DFT results

Cu (space group Fm3̄m, No. 225), substitutional Cl-Cl pair on Cu sites, 108-site supercell, 2.91 Å apart, on lattice sites 2.53 Å apart, sharing 2 host neighbours by r²SCAN -> change in total relaxation volume on association of the two defects 0.2 Å3, maximum host-atom displacement 0.17 angstrom, net Bader charge of chlorine -0.60 e, closest Cl-Cu contact 2.43 angstrom, off-centre shift of chlorine relative to its lattice site 0.20 angstrom
the reaction Ir(CH2CCH2)(CO)3* → Ir(CO)3* + CH2CCH2* on Ir(211) by harmonic transition-state theory on RPBE//rev-vdW-DF2 -> log10(kf/s⁻¹) at 200 °C 9.0, log10(kf/s⁻¹) at 300 °C 9.6, log10(kf/s⁻¹) at 400 °C 10.1, log10 of the backward rate constant in site⁻¹ s⁻¹ at 300 °C and unit coverages -3.2
AlIn₃As₄ (space group P4̄3m, No. 215), point defect H_As, an ordered alloy by r²SCAN+rVV10 -> distance between H and its nearest neighbor Al in the +2 charge state 1.64 angstrom, hydrogen displacement from the lattice site in the +2 charge state 0.76 angstrom, distance between H and its nearest neighbor Al in the 0 charge state 1.70 angstrom, hydrogen displacement from the lattice site in the 0 charge state 1.29 angstrom
AbA CaC BcB CbC stacked MoS₂ multilayer (layer number N = 4), sites lettered from the bottom, anions in capitals by HSE06 on r²SCAN+rVV10 geometries (remark: not checked against measurements) -> calculated band gap 1.5 eV
SiHMe3 adsorbed on bare NiAl(110), coverage 1.08 per nm², intact by r²SCAN+rVV10 -> shortest adsorbate–surface H–Ni distance 1.66 angstrom, largest change in silicon-hydrogen bond length on adsorption 0.053 angstrom, largest change in silicon-carbon bond length on adsorption -0.010 angstrom
anatase TiO2 with 2 Ga for Ti and 2 Cl for O in 8 formula units, lowest arrangement found, stress-free by GGA-PBEsol (remark: the same calculation in r2SCAN+rVV10 missed its lab check; the anatase cell is probably only metastable; these methods wrongly put other TiO2 phases below rutile) -> E − E_rutile -36.0 meV per formula unit
a-InGaZnO₄ obtained at a quenching rate of 3 K ps⁻¹, Ga atom (bonded to 4 O at 1.83 to 1.88 Å), defect-free, quenched sample 5 by r²SCAN (remark: such values missed their lab check; a learned potential made the glass) -> gallium-71 quadrupolar coupling C_Q 12.3 MHz, EFG asymmetry parameter η 0.76
H₂S/Si(111):F, with each top-layer Si bonded to a single F, coverage 0.87 per nm², intact by RPA+rSE@PBEsol//r²SCAN+rVV10 (remark: not checked against measurements; an idealized termination) -> adsorption energy, defined as E(adsorbate/surface) − E(surface) − E(free adsorbate) -0.18 eV
the reaction cyclo[CH2CH2CH2CH2CH]* → cyclo[CH2CH2CH2CHCH]* + H* on Rh(111) by harmonic transition-state theory on optB88-vdW//rev-vdW-DF2 (remark: the same calculation in rev-vdW-DF2 missed its lab check on barriers; the saddle is mainly another motion than the bond's breaking) -> log10(kf/s⁻¹) at 200 °C 9.8, log10(kf/s⁻¹) at 300 °C 10.3, log10(kf/s⁻¹) at 400 °C 10.7, log10 of the backward rate constant in site⁻¹ s⁻¹ at 300 °C and unit coverages 6.2
gas-phase reaction GeCl(NMe2)3 → GeCl(NMe2)2 + NMe2 by a collision-limit estimate on ωB97M-V//PBE0-D3(BJ) (remark: not checked against measurements) -> log10 of an upper bound on the high-pressure rate constant in s⁻¹ at 200 °C -12.7, log10 of an upper bound on the high-pressure rate constant in s⁻¹ at 300 °C -6.9, log10 of an upper bound on the high-pressure rate constant in s⁻¹ at 400 °C -2.9
bare Ru(0001) surface, Cl atom (bonded to 3 Ru of the surface; one of 2 alike) of the adsorbed product of the step MoCl4* → MoCl3* + Cl* (earlier: MoCl5 dissociates at its bond to Cl), coverage 0.99 per nm² by r²SCAN ΔSCF on r²SCAN+rVV10 geometries (remark: not checked against measurements; the product may have lower forms) -> ΔBE(Cl 2p3/2) vs. Cl bonded to H in HCl(g) (adsorbate-free surface work function Φ added) -3.61 eV, ΔBE_initial(Cl 2p3/2) vs. Cl bonded to H in HCl(g), with Φ of the adsorbate-free surface added 0.87 eV, Cl 2p3/2 BE shift due to final-state effects, referenced to Cl bound to H in HCl vapor (WF of the adsorbate-free surface added to the BE) -4.48 eV
gas-phase oxidative addition Ru(chd)(CO)2 + HCl → RuH(chd)Cl(CO)2, chd: 1,3-cyclohexadiene by transition-state theory with Eckart tunneling on PBE0-D3(BJ)//ωB97X-D3(BJ) (remark: the same calculation in ωB97M-V missed its lab check on rates; part of the path wasn't followed, so the barrier may be higher; a lower saddle may exist; overstated, as the saddle lies below the reactants; may be far slower at low pressure) -> log10 rate constant (cm3 molecule-1 s-1, 100 °C, high-P limit) -10.7, log10 rate constant (cm3 molecule-1 s-1, 200 °C, high-P limit) -11.2, log10 rate constant (cm3 molecule-1 s-1, 300 °C, high-P limit) -11.6, log10 rate constant (cm3 molecule-1 s-1, 400 °C, high-P limit) -11.9
isolated neutral Sc–Sc diatomic system, lowest electronic state found, spin-unrestricted by scalar-relativistic r²SCAN -> ⟨S²⟩ value at R = 1.8 Å 0.00, ⟨S²⟩ value at R = 2 Å 6.03, ⟨S²⟩ value at R = 2.2 Å 6.13
[Ru(OH)₃(H₂O)₃]+ in water, octahedral, triplet by ωB97M-V/SMD//B3LYP-D4 with no outer waters -> highest occupied molecular orbital (HOMO) energy -10.071 eV, lowest unoccupied MO energy (orbital may be spatially diffuse) -1.355 eV, continuum solvation energy -371.8 kJ/mol, electric dipole moment with respect to the center of mass 9.40 D
amorphous In2O3, In atom (neighbours O at 2.11, 2.13, 2.16 and 2.22 Å; H at 1.83 Å; nearest metal In at 3.19 Å; 1.83 Å from the defect) at interstitial H (charge -1; as H on metal; nearest metals In at 1.8 Å, In at 2.2 Å, In at 2.8 Å, In at 3.4 Å and In at 3.5 Å) by HSE06 ΔSCF on r²SCAN geometries (remark: not checked against measurements; a learned potential made the glass; usually not the lowest form at this charge; without the cell's charged background, about 0.2 eV higher per unit of positive charge) -> XPS chemical shift ΔEb of the In 3d level relative to its mean in the defect-free film -0.06 eV
Hf(NH2)(HF)F adsorbed on Hf/N-terminated HfN(100) by r²SCAN+rVV10//rev-vdW-DF2 (remark: the same calculation in rev-vdW-DF2 missed its lab check; the program warned about an electronic state; some starts fell apart, so it may be short-lived) -> formation energy referenced to solid Hf and gas-phase HF, NH₃ and H₂ -4.37 eV
CoSi₂(111) (bare, Si-Co-Si termination), Mo atom (in C5MoO5; bonded to 5 C, and to 2 Si and Co of the surface) of reacted Mo(CO)6 (split into C5MoO5 (on Co and Si) and CO (on Co)), coverage 0.91 per nm² by r²SCAN ΔSCF on r²SCAN+rVV10 geometries (remark: not checked against measurements; other products may be lower; less sure for a transition metal in a compound) -> Mo 3d5/2 chemical shift ΔEB referenced to Mo with 6 C neighbours in hexacarbonylmolybdenum vapour after adding the work function of the surface without the adsorbate -1.49 eV, initial-state part of the Mo 3d5/2 shift (relative to Mo bonded to 6 C in gaseous hexacarbonylmolybdenum, after adding the adsorbate-free surface's work function) 0.75 eV, final-state (screening) part of the Mo 3d5/2 shift (relative to Mo bonded to 6 C in gaseous hexacarbonylmolybdenum, after adding the adsorbate-free surface's work function) -2.24 eV
CF3COOH adsorbed on TiN(111), with a full layer of O in the places of the next N, and H on one O in three, coverage 1.08 per nm², intact by rev-vdW-DF2 (remark: not checked against measurements; an idealized termination) -> adsorption energy, defined as E(adsorbate/surface) − E(surface) − E(free adsorbate) -0.96 eV
CH₃CHCH(ads) on PtSi(011) (b < a < c setting) with outermost Si layer by RPBE//rev-vdW-DF2 (remark: the same calculation in rev-vdW-DF2 missed its lab check) -> formation energy relative to CH₄(g) and H₂(g) 2.65 eV
gas-phase reaction SnMe3(tBu) → SnMe3 + tBu by ωB97M(2)//PBE0-D3(BJ) -> BDE_298 261.6 kJ/mol
wurtzite ZnO (space group P6₃mc, No. 186), point defect Sb_Zn, charge +1, no free-carrier scattering, 1e20 defects/cm³, averaged over directions by HSE06 (partly with r²SCAN force constants) + T-matrix and Boltzmann transport (remark: the same calculation in r2SCAN missed its lab check on dopants that give free carriers; the defect's scattering is probably a little low) -> κph at 300 K for a 20 nm phonon-boundary scattering length 8.41 W/m·K, κph at 300 K for a 100 nm phonon-boundary scattering length 13.3 W/m·K, κph at 300 K for a 1000 nm phonon-boundary scattering length 17.6 W/m·K
Hf₀.₅Zr₀.₅O₂ + 18.8 at.% Sn (cation basis), orthorhombic Pbca, antipolar, stress-free, one quasi-random Hf13Zr13Sn6O64 cell by r²SCAN (remark: not checked against measurements) -> ΔE relative to the polar Pca2_1 phase -1.7 meV per formula unit
interstitial O at the asymmetric 52.2° grain boundary (3 -4 0)/(2 -11 10) (Σ75) in bcc Mo, site ranked 119 of 142 from the most stable by a learned potential, 0.67 solute atoms per nm² by LAK + Landauer transport (remark: the same calculation in r2SCAN missed its lab check on pure metals' clean boundaries) -> change in specific resistance relative to the clean grain boundary 0.030 fΩ m², area-specific resistance 1.03 fΩ m², mean probability of electron backscattering into the (3 4̄ 0) grain for incidence from that grain 54.3 %, mean probability of electron backscattering into the (2 1̄1 10) grain for incidence from that grain 53.5 %, Landauer G/A 0.5238 ×10¹⁵ S/m²
F_i defect in amorphous In-Ga-Zn oxide, cation ratio In:Ga:Zn = 2:1:1, at a site where it rests at charge -1 as a fluoride ion, with F bonded to In at 2.21 Å, In at 2.25 Å, Fermi level at the conduction band minimum, against ½F2 by HISS (remark: a learned potential made the glass; not checked against measurements; one site in one model; includes a lasting rearrangement of the glass) -> formation energy of the defect in the -1 charge state -3.57 eV
isolated neutral He–Cl atom pair, lowest electronic state found, head-on collision, by centre-of-mass energy by scalar-relativistic LDA (remark: not checked against measurements) -> distance of closest approach at 1000 eV 0.183 angstrom, distance of closest approach at 3000 eV 0.0928 angstrom
α-Al₂O₃, Oᵢ-C_Al pair, charge 0, spin 1/2, about C1 symmetry, nucleus: O with 4 Al at 1.82 to 2.08 Å, 2.23 Å from the atom with the most spin by HSE (remark: this charge is never the stable one) -> ¹⁷O A-tensor eigenvalue of smallest magnitude -14.2 MHz, oxygen-17 hyperfine interaction tensor eigenvalue with the middle absolute value -14.3 MHz, ¹⁷O principal hyperfine coupling constant (largest in magnitude) -44.0 MHz, core spin-polarisation contribution to A_iso(¹⁷O) 7.73 MHz
Nb-substituted ZnO (P63mc, Zn-site dopant fraction 6.25%, dopant concentration 2.6×10²¹ cm⁻³), periodic array of neutral dopants, at the undoped r2SCAN lattice, no spin-orbit coupling by r²SCAN (remark: the same calculation in HSE06 missed its lab check; the Fermi level is uncertain) -> Fermi level with the valence band maximum set to zero 2.912 eV, shift of the absorption edge to higher energy 1.899 eV
amorphous 5:1:6 indium-gallium-zinc oxide, Zn atom (bonded to 4 O; to 5 O without the defect; 2.38 Å from the defect) at an O vacancy holding two H (charge +2; as one H on metal and a hydroxyl; the missing O was bonded to 1 In and 3 Zn; nearest metals Zn at 1.8 Å, In at 2.0 Å, Zn at 2.4 Å, Zn at 2.4 Å and In at 3.6 Å) by LAK on r²SCAN geometries (remark: such values missed their lab check; a learned potential made the glass; includes a lasting rearrangement of the glass) -> ⁶⁷Zn quadrupole coupling C_Q (eQV_zz/h) 26.4 MHz
the reaction NbH2Cp2* → NbH2(Cp)* + (Cp)* on Si-terminated NbSi2(10-12) by r²SCAN+rVV10//rev-vdW-DF2 (remark: the same calculation in rev-vdW-DF2 missed its lab check; a much lower path may exist; the saddle is mainly another motion than the bond's breaking) -> Ea from the adsorbed reactant 1.92 eV
amorphous TiO2 with 4.1 OH per nm², reaction [C4H9S]* + Ru(tmm)(CO)3 → [C4H9S]Ru(tmm)(CO)2* + CO (Ru(tmm)(CO)3 = tricarbonyl(trimethylenemethane)ruthenium) at a full inhibitor layer of butanethiol (bound by BuSH + OH* → C4H9S* + H2O; 2.7 per nm²), less one molecule per cell,, 1.46 nm² cell, gas at 10 Pa by transition-state theory on ωB97M-V//r²SCAN+rVV10 (remark: not checked against measurements; one patch of a glass that a learned potential made; with estimated vibrations) -> Arrhenius activation energy for desorption of the gaseous product at 250 °C 0.19 eV, log10 of the desorption rate constant of the gaseous product in s⁻¹ at 250 °C 12.5
gaseous PHBr, name: bromohydridophosphorus by ωB97X-D3(BJ) -> P Hirshfeld charge 0.08 e, H Hirshfeld charge -0.01 e, Br Hirshfeld charge -0.07 e, Hirshfeld spin on P 0.83, Hirshfeld spin on H 0.03, Hirshfeld spin on Br 0.14
bare Pt(111) surface, C atom (in C10H9Ru; bonded to 2 C and Ru, and to Pt of the surface) of the adsorbed product of the step RuCp2 → C10H9Ru* + H* (RuCp2 dissociates at a C-H bond of a ring), coverage 0.94 per nm² by PBEsol ΔSCF on r²SCAN+rVV10 geometries (remark: its lab check passed, but had no case like this; the program warned about the relaxation's electronic state; the product may have lower forms) -> C 1s core-level binding energy (CLBE, Fermi-level reference, aligned to one measured peak) 284.46 eV